| Crystal | Functional | Remark | Common logarithm of the desorption rate coefficient k_des in s⁻¹ at 200 °C | Common logarithm of the desorption rate coefficient k_des in s⁻¹ at 300 °C | Common logarithm of the desorption rate coefficient k_des in s⁻¹ at 400 °C |
|---|---|---|---|---|---|
| BH2Cl(ads) on Mo(110) | detailed balance with unit sticking on r²SCAN+rVV10//rev-vdW-DF2 | the same calculation in rev-vdW-DF2 missed its lab check on binding energies | -13.9 | -8.5 | -4.7 |